At the r2SCAN level, AuCuAl2Se4 [I-4] (+1.12% shear strain between [100] and [001]) shows a lowest q = 0 optical phonon frequency ν_opt (minus sign if imaginary) of 12.05 cm^-1.

At the PBEsol level, SrCdBiF [P4/nmm, #129] (uniaxial strain ∥ [110]: -1%) shows a lowest q = 0 optical phonon frequency ν_opt (minus sign if imaginary) of 38.20 cm^-1.